HISS run on alpha-quartz SiO2 (space group P3221), Mg on Si's site next to interstitial Li, net spin 1 μB at charge 0 and 0 μB at charge -1 (remark: such values missed their lab check) finished: vertical emission energy for radiative electron capture at charge state 0 = 4.66 eV, vertical photoionization energy for electron emission from charge state -1 = 7.72 eV, vertical PL energy, valence band hole captured by the defect at q = -1 = 1.25 eV, vertical photoionisation energy for hole release from charge state 0 = 4.31 eV
DD-r2SCAN run on monoclinic HfO2 (space group P21/c), Ta on Hf's site next to interstitial H, net spin 1 μB at charge +1 and 0 μB at charge 0, in a metastable form at charge +1 (remark: one charge is never the lowest (negative U); a lower electronic state was found; the host also self-traps holes; such values missed their lab check) finished: vertical PL energy, valence band hole captured by the defect at q = 0 = 1.13 eV
HSE run on 4H-SiC, complex formed by a C antisite on the Si site and a Si vacancy, on the hexagonal site of Si and the quasi-cubic site of Si, net spin 3 μB at charge -1 and 2 μB at charge -2 (remark: the spin is unsure; such energies were too low in their lab check) finished: vertical emission energy for radiative electron capture at charge state -1 = 0.45 eV, vertical photoionization energy for electron emission from charge state -2 = 1.07 eV, vertical PL energy, valence band hole captured by the defect at q = -2 = 2.07 eV, vertical photoionisation energy for hole release from charge state -1 = 2.69 eV
DD-r2SCAN run on rutile TiO₂, substitutional Ir on the Ti site, net spin 1 μB at charge 0 and 0 μB at charge -1 (remark: depends on the cell's size; the host also self-traps holes; such values missed their lab check) finished: vertical PL energy, valence band hole captured by the defect at q = -1 = 1.30 eV, vertical photoionisation energy for hole release from charge state 0 = 2.58 eV